DFT results

| compound | space group | system | theory | result |
|---|---|---|---|---|
| CaO6PbTi2 | P4/mmm | at 1.5 GPa | PBE | average volume per atom 12 Å^3/atom |
| Na2O8SnV3 | Cc | - | PBE+U | formation enthalpy -2.3 eV/atom |